Simulation summary

formula & space group & system & theory & energy difference ΔE with respect to the unstrained lattice [meV/atom] & average in-plane normal stress (+ tensile, − compressive) [GPa] \\
\hline
corundum-type Mg4Ta2O9 & P-3c1 & +1% biaxial strain in the (11-20) plane & SevenNet-l3i5 (machine-learned potential) & 1.770 & 2.525 \\